Relaxed structures from a DFT study of HCl adsorbed on Al/Ni-terminated NiAl(110) precovered with 12.8 H per nm²

They can include metastable forms and reference structures, such as a clean host or a free molecule. Learned potentials proposed many of the starting structures, and made any amorphous part.

A slab (Al32ClH13Ni32), relaxed in rev-vdW-DF2 with the first 32 atoms held:
78
Lattice="9.9787 0 0 -3.3262 9.408 0 0 0 22.5" pbc="T T F"
Ni 0 0 6
Al 2.495 0 6
Ni 4.989 0 6
Al 7.484 0 6
Al -0.832 2.352 6
Ni 1.663 2.352 6
Al 4.158 2.352 6
Ni 6.652 2.352 6
Ni -1.663 4.704 6
Al 0.832 4.704 6
Ni 3.326 4.704 6
Al 5.821 4.704 6
Al -2.495 7.056 6
Ni 0 7.056 6
Al 2.495 7.056 6
Ni 4.989 7.056 6
Al 0.832 1.176 8.037
Ni 3.326 1.176 8.037
Al 5.821 1.176 8.037
Ni 8.316 1.176 8.037
Ni 0 3.528 8.037
Al 2.495 3.528 8.037
Ni 4.989 3.528 8.037
Al 7.484 3.528 8.037
Al -0.832 5.88 8.037
Ni 1.663 5.88 8.037
Al 4.158 5.88 8.037
Ni 6.653 5.88 8.037
Ni -1.663 8.232 8.037
Al 0.832 8.232 8.037
Ni 3.326 8.232 8.037
Al 5.821 8.232 8.037
Al 0.841 4.707 10.01
Al 5.831 4.711 10.008
Al 2.453 7.043 10.016
Al 7.445 7.041 10.011
Ni 0.009 0.012 10.12
Al 2.507 0.009 10.102
Ni 5 0.007 10.144
Al 7.492 0.017 10.104
Al -0.816 2.339 10.075
Ni 1.66 2.34 10.064
Al 4.175 2.333 10.076
Ni 6.647 2.348 10.073
Ni -1.644 4.694 10.053
Ni 3.342 4.689 10.052
Ni -0.031 7.086 10.142
Ni 4.954 7.096 10.131
Ni 0.083 3.614 12.03
Ni 5.073 3.615 12.024
Ni -1.877 8.053 12.048
Al 2.56 3.533 12.07
Al 7.548 3.549 12.082
Ni 1.588 5.846 12.086
Al -0.874 5.861 12.123
Al 4.122 5.863 12.096
Ni 6.583 5.851 12.075
Ni 3.11 8.054 12.065
Al 1.094 1.09 12.184
Al 6.086 1.1 12.191
Al 0.657 8.3 12.185
Al 5.663 8.305 12.165
Ni 8.635 1.4 12.338
Ni 3.659 1.402 12.358
H 1.119 4.512 13.027
H 5.587 4.872 13.044
H -2.367 6.784 13.033
H 2.64 6.758 13.026
H -0.124 2.287 13.071
H 4.883 2.301 13.085
H 2.48 1.978 13.267
H 7.469 1.963 13.269
H -2.001 9.069 13.258
H 2.994 9.064 13.286
H 3.839 0.173 13.382
H 8.836 0.179 13.358
H 3.762 8.07 14.657
Cl 4.409 7.566 15.682

A slab (Al32ClH13Ni32), relaxed in rev-vdW-DF2 with the first 32 atoms held:
78
Lattice="9.9787 0 0 -3.3262 9.408 0 0 0 22.5" pbc="T T F"
Ni 0 0 6
Al 2.495 0 6
Ni 4.989 0 6
Al 7.484 0 6
Al -0.832 2.352 6
Ni 1.663 2.352 6
Al 4.158 2.352 6
Ni 6.652 2.352 6
Ni -1.663 4.704 6
Al 0.832 4.704 6
Ni 3.326 4.704 6
Al 5.821 4.704 6
Al -2.495 7.056 6
Ni 0 7.056 6
Al 2.495 7.056 6
Ni 4.989 7.056 6
Al 0.832 1.176 8.037
Ni 3.326 1.176 8.037
Al 5.821 1.176 8.037
Ni 8.316 1.176 8.037
Ni 0 3.528 8.037
Al 2.495 3.528 8.037
Ni 4.989 3.528 8.037
Al 7.484 3.528 8.037
Al -0.832 5.88 8.037
Ni 1.663 5.88 8.037
Al 4.158 5.88 8.037
Ni 6.653 5.88 8.037
Ni -1.663 8.232 8.037
Al 0.832 8.232 8.037
Ni 3.326 8.232 8.037
Al 5.821 8.232 8.037
Al -2.478 7.059 10.01
Al 2.512 7.061 10.012
Al -0.866 9.386 10.009
Al 4.124 9.387 10.013
Ni 4.965 0.035 10.134
Ni 9.954 0.035 10.133
Al -0.821 2.361 10.103
Ni 1.67 2.356 10.13
Al 4.168 2.363 10.1
Ni 6.662 2.357 10.129
Ni -1.656 4.694 10.075
Al 0.856 4.682 10.075
Ni 3.332 4.696 10.073
Al 5.847 4.683 10.075
Ni 0.025 7.03 10.052
Ni 5.012 7.034 10.053
Ni 3.11 0.996 12.042
Ni 8.102 0.993 12.049
Ni 1.75 5.965 12.024
Ni 6.743 5.966 12.029
Al -0.754 5.892 12.083
Al 4.239 5.888 12.078
Ni -1.733 8.205 12.088
Al 0.795 8.216 12.103
Ni 3.256 8.202 12.108
Al 5.794 8.213 12.105
Al 0.664 1.242 12.184
Al 5.652 1.248 12.178
Al 2.761 3.44 12.188
Al 7.751 3.436 12.192
Ni 0.327 3.752 12.35
Ni 5.319 3.752 12.351
H -2.204 6.87 13.027
H 2.801 6.853 13.023
H -0.682 9.134 13.03
H 4.314 9.121 13.035
H 1.55 4.641 13.076
H 6.542 4.639 13.077
H 2.995 2.008 13.256
H 7.979 2.004 13.264
H -0.844 4.325 13.27
H 4.147 4.329 13.268
H 0.513 2.525 13.375
H 5.5 2.526 13.375
H 2.697 8.561 14.53
Cl 2.128 8.883 15.667

A slab (Al32ClH13Ni32), relaxed in rev-vdW-DF2 with the first 32 atoms held:
78
Lattice="9.9787 0 0 -3.3262 9.408 0 0 0 22.5" pbc="T T F"
Ni 0 0 6
Al 2.495 0 6
Ni 4.989 0 6
Al 7.484 0 6
Al -0.832 2.352 6
Ni 1.663 2.352 6
Al 4.158 2.352 6
Ni 6.652 2.352 6
Ni -1.663 4.704 6
Al 0.832 4.704 6
Ni 3.326 4.704 6
Al 5.821 4.704 6
Al -2.495 7.056 6
Ni 0 7.056 6
Al 2.495 7.056 6
Ni 4.989 7.056 6
Al 0.832 1.176 8.037
Ni 3.326 1.176 8.037
Al 5.821 1.176 8.037
Ni 8.316 1.176 8.037
Ni 0 3.528 8.037
Al 2.495 3.528 8.037
Ni 4.989 3.528 8.037
Al 7.484 3.528 8.037
Al -0.832 5.88 8.037
Ni 1.663 5.88 8.037
Al 4.158 5.88 8.037
Ni 6.653 5.88 8.037
Ni -1.663 8.232 8.037
Al 0.832 8.232 8.037
Ni 3.326 8.232 8.037
Al 5.821 8.232 8.037
Al -2.48 7.059 10.013
Al 2.509 7.06 10.008
Al -0.865 9.388 10.012
Al 4.124 9.389 10.009
Ni 4.965 0.036 10.132
Ni 9.954 0.035 10.132
Al -0.82 2.362 10.101
Ni 1.672 2.357 10.131
Al 4.169 2.363 10.102
Ni 6.661 2.359 10.132
Ni -1.66 4.697 10.075
Al 0.856 4.682 10.075
Ni 3.33 4.696 10.071
Al 5.845 4.684 10.077
Ni 0.022 7.033 10.052
Ni 5.013 7.033 10.054
Ni 8.1 0.993 12.049
Ni 1.75 5.968 12.028
Ni 6.74 5.969 12.048
Ni 3.113 0.994 12.051
Al -0.751 5.889 12.077
Al 4.228 5.892 12.076
Ni -1.733 8.207 12.084
Al 0.8 8.216 12.107
Ni 3.251 8.208 12.078
Al 5.786 8.22 12.106
Al 0.664 1.242 12.183
Al 5.653 1.244 12.183
Al 2.762 3.439 12.189
Al 7.755 3.434 12.185
Ni 5.319 3.752 12.348
Ni 0.33 3.751 12.35
H -2.182 6.859 13.023
H 2.782 6.875 13.022
H -0.687 9.13 13.034
H 4.3 9.128 13.03
H 1.551 4.641 13.076
H 6.546 4.637 13.08
H 2.995 2.01 13.261
H 7.982 2.006 13.261
H -0.843 4.325 13.268
H 4.145 4.326 13.266
H 0.513 2.524 13.376
H 5.503 2.528 13.376
H 6.147 6.294 14.536
Cl 5.59 6.757 15.628

A slab (Al32H12Ni32), relaxed in rev-vdW-DF2 with the first 32 atoms held:
76
Lattice="9.9787 0 0 -3.3262 9.408 0 0 0 22.5" pbc="T T F"
Ni 0 0 6
Al 2.495 0 6
Ni 4.989 0 6
Al 7.484 0 6
Al -0.832 2.352 6
Ni 1.663 2.352 6
Al 4.158 2.352 6
Ni 6.652 2.352 6
Ni -1.663 4.704 6
Al 0.832 4.704 6
Ni 3.326 4.704 6
Al 5.821 4.704 6
Al -2.495 7.056 6
Ni 0 7.056 6
Al 2.495 7.056 6
Ni 4.989 7.056 6
Al 0.832 1.176 8.037
Ni 3.326 1.176 8.037
Al 5.821 1.176 8.037
Ni 8.316 1.176 8.037
Ni 0 3.528 8.037
Al 2.495 3.528 8.037
Ni 4.989 3.528 8.037
Al 7.484 3.528 8.037
Al -0.832 5.88 8.037
Ni 1.663 5.88 8.037
Al 4.158 5.88 8.037
Ni 6.653 5.88 8.037
Ni -1.663 8.232 8.037
Al 0.832 8.232 8.037
Ni 3.326 8.232 8.037
Al 5.821 8.232 8.037
Al 0.842 4.709 10.012
Al 5.832 4.711 10.011
Al 2.452 7.042 10.013
Al 7.444 7.041 10.014
Ni 0.008 0.012 10.123
Al 2.506 0.01 10.103
Ni 4.997 0.008 10.139
Al 7.491 0.018 10.104
Al -0.817 2.339 10.077
Ni 1.659 2.341 10.064
Al 4.175 2.333 10.077
Ni 6.645 2.347 10.074
Ni -1.644 4.694 10.053
Ni 3.343 4.688 10.052
Ni -0.031 7.087 10.143
Ni 4.954 7.096 10.129
Ni 0.083 3.617 12.033
Ni 5.072 3.615 12.027
Al 2.56 3.534 12.067
Al 7.548 3.548 12.081
Ni 1.591 5.849 12.095
Al -0.873 5.862 12.121
Al 4.121 5.866 12.093
Ni 6.581 5.853 12.085
Ni -1.879 8.055 12.053
Ni 3.112 8.05 12.055
Al 1.094 1.092 12.182
Al 6.086 1.091 12.197
Al 0.662 8.302 12.187
Al 5.654 8.306 12.169
Ni 8.638 1.401 12.345
Ni 3.656 1.404 12.358
H 1.121 4.512 13.029
H 5.585 4.871 13.049
H -2.365 6.784 13.037
H 2.651 6.766 13.035
H -0.12 2.289 13.074
H 4.882 2.298 13.085
H 2.477 1.981 13.268
H 7.473 1.973 13.27
H -2.003 9.074 13.26
H 2.992 9.061 13.27
H 3.833 0.176 13.383
H 8.829 0.176 13.367
